With DFT-LDA, we obtain for Na3Sb in Pmm2 (on the lattice of Ag3Sb) (remark: doubtful) a density of states within about 0.2 eV of the Fermi energy of 0.240 states/eV per atom.
Calculations on Nb₄C₃N in Pm3̄m with DFT (PBEsol) yield a density of states within about 0.2 eV of the Fermi energy of 0.371 states/eV per atom.
Calculations on TiTa₂NbC₄ in Cmmm ((001) in-plane biaxial strain of -1.6%) with DFT-LDA yield a density of states within about 0.2 eV of the Fermi energy of 0.323 states/eV per atom, a ΔE vs. the undeformed cell of 12.60 meV atom⁻¹ and a direction-averaged in-plane stress σ_ip (positive for tension) of -11.88 GPa.
Calculations on CuCd₂Al in Pm with DFT (PBE) yield a density of states within about 0.2 eV of the Fermi energy of 0.229 states/eV per atom.
Calculations on tantalum arsenide in P6₃mc with DFT (PBE) yield a density of states within about 0.2 eV of the Fermi energy of 1.170 states/eV per atom and a ⟨v_F⟩ of 3.656 10⁵ m/s.
With r2SCAN meta-GGA, we obtain for W₂VSi₃ in Cm a density of states within about 0.2 eV of the Fermi energy of 0.464 states/eV per atom.
Calculations on AgNiAl₂ in R3m with DFT (PBE) yield a density of states within about 0.2 eV of the Fermi energy of 0.496 states/eV per atom, a ⟨v_F⟩ of 5.272 10⁵ m/s, a Drude ħω_p (rms average over x, y and z) of 6.161 eV, a basal-plane Drude plasma energy ħω_p of 6.047 eV, an ω_p ∥ c of 6.383 eV and an orientationally averaged ρλ figure of merit of 9.505 10⁻¹⁶ Ω m².
With vdW-DF2, we obtain for TaReS₃Te in P3m1 a density of states within about 0.2 eV of the Fermi energy of 0.930 states/eV per atom.
Calculations on YAl2 in Fd-3m with DFT (PBE) yield a density of states within about 0.2 eV of the Fermi energy of 0.588 states/eV per atom.
Calculations on HfCoNiSi₂ in I4̄m2 with DFT (PBE) yield a density of states within about 0.2 eV of the Fermi energy of 0.548 states/eV per atom, a spin polarization near the Fermi level of 7.86 % and a maximum atom-resolved spin moment of 0.525 Bohr magnetons.
With DFT (PBEsol), we obtain for a two-dimensional crystal of TiSnS₄ a density of states within about 0.2 eV of the Fermi energy of 0.144 states/eV per atom.
With DFT (PBE), we obtain for PdNiGeSi in Pmc2₁ (+1.2% uniaxial strain parallel to [100]) a density of states within about 0.2 eV of the Fermi energy of 0.244 states/eV per atom.
With revPBE, we obtain for HfTiIr4 in F-43m a density of states within about 0.2 eV of the Fermi energy of 1.051 states/eV per atom.
With PW91, we obtain for antifluorite Be₂Si ((001) in-plane biaxial strain of -1%) a density of states within about 0.2 eV of the Fermi energy of 0.132 states/eV per atom.
Calculations on a two-dimensional crystal of TaMoTe₄ with r2SCAN meta-GGA yield a density of states within about 0.2 eV of the Fermi energy of 0.655 states/eV per atom and an in-plane ⟨Y_2D⟩ of 67.86 N/m.
Calculations on ordered In₂S₁.₅Te₁.₅ in P2/m with PBE+D3(BJ) yield a density of states within about 0.2 eV of the Fermi energy of 0.194 states/eV per atom, a G_H of 17.67 GPa and a VRH-averaged elastic modulus E of 45.40 GPa.